Simulation summary

crystal, symmetry, functional, formation energy [eV/atom], measured
Fr2HgO2, I4/mmm, r2SCAN+rVV10, -1.13, -
TiTa4C5, I4/m, r2SCAN meta-GGA, -0.79, -
cubic potassium silver oxide KAg3O4, No. 223, r2SCAN meta-GGA, -0.45, -
δ-WN, No. 187, r2SCAN meta-GGA, -0.15, "formation enthalpy -24.5 kJ/mol (δ, WC-type, 298 K)"
Ta2WC2, Pnma, r2SCAN meta-GGA, -0.49, -
tetragonal HfNbSi2SbSe, No. 129, r2SCAN meta-GGA, -0.77, -
La2RhZn, P21/m, r2SCAN meta-GGA, -0.57, -
orthorhombic BiMg2O2(AsO4), No. 62, r2SCAN meta-GGA, -2.08, -
monoclinic Ti2TaNbAu2N2, No. 11, r2SCAN meta-GGA, -1.00, -
tetragonal Be2GeSiP4, No. 121, HSE06+D3, -0.39, -
ZnHf2O5, Cmcm, HSE06 hybrid DFT, -3.05, -
orthorhombic strontium bismuth oxide Sr6Bi3O, No. 42, r2SCAN meta-GGA, -1.48, -
hexagonal barium nickel phosphide BaNi2P4, No. 180, r2SCAN meta-GGA, -0.70, -
tetragonal intermetallic Fe7Pd3, No. 129, r2SCAN meta-GGA, -0.08, -
monoclinic lanthanum scandium nickel nitride La47ScNi15N, No. 8, r2SCAN meta-GGA, -0.19, -
orthorhombic yttrium zinc telluride Y2ZnTe4, No. 62, r2SCAN+rVV10, -1.32, -
orthorhombic cobalt tungsten nitride Co3WN4, No. 31, r2SCAN meta-GGA, -0.09, -
MgGa2Al2O7, P21/m, r2SCAN meta-GGA, -2.69, -
tetragonal AcOBr, No. 129, r2SCAN+rVV10, -3.35, -
triclinic thallium gallium chloride TlGaCl6, No. 2, r2SCAN+rVV10, -1.13, -
triclinic NiGe(OH)6, No. 2, r2SCAN+U, -1.32, -
orthorhombic copper indium hafnium selenide CuInHfSe3, No. 63, r2SCAN+rVV10, -0.93, -
Cu2CdSi2P4, I-4, r2SCAN+rVV10, -0.05, -
monoclinic Cu4URuV6O24, No. 14, r2SCAN+U+rVV10, -1.93, -